First-principles data

## Ni<sub>2</sub>Si<sub>2</sub>Ti (I4/mmm, #139)
r²SCAN results
saturation magnetization: 0.066 T
P(E<sub>F</sub>): -15 %

## Br<sub>8</sub>CrLi<sub>5</sub> (Cmmm, #65)
r2SCAN+U results
saturation magnetization: 0.11 T